First-principles data

Ta2Zn2C in R-3m, on the lattice of Ta2Au2C by SevenNet-l3i5 (machine-learned potential) → bulk modulus 85 GPa
Ba4AsSe3 in Pm-3m by DFT-r2SCAN → bulk modulus 37 GPa
CsRbH2 in P4/mmm by PBEsol+D3(BJ) → bulk modulus 18 GPa
TiNb2AlC2 (titanium niobium aluminum carbide) in P63/mmc by MACE-MPA-0 (machine-learned potential) → bulk modulus 222 GPa
intermetallic CaAuZn3 in I4mm by PET-OMat-S (machine-learned potential) → bulk modulus 59 GPa
CaCoCu4O6 in Pmm2 by PET-OMat-S (machine-learned potential) → bulk modulus 84 GPa
ScRhGeAl4 in P4/mmm by PET-OMat-S (machine-learned potential) → bulk modulus 93 GPa
Mo3CrAl2C2 in P3m1 by SevenNet-0 (machine-learned potential) → bulk modulus 165 GPa